{"formula": "ordered YTa0.5Nb0.5O4", "sg": "P2, #3", "xc": "PBE", "formation energy [eV/atom]": -3.25}
{"formula": "BaAu3Ga4", "sg": "P4/mmm", "xc": "RPBE", "formation energy [eV/atom]": -0.45}
{"formula": "IrRh2Co3", "sg": "Cm", "xc": "r2SCAN", "remark": "doubtful: it includes the strain energy of another functional's geometry", "formation energy [eV/atom]": 0.02}
{"formula": "ordered SrBr0.5I1.5", "sg": "P3m1, #156", "xc": "SevenNet-l3i5+D3(BJ) (machine-learned potential)", "formation energy [eV/atom]": -2.09}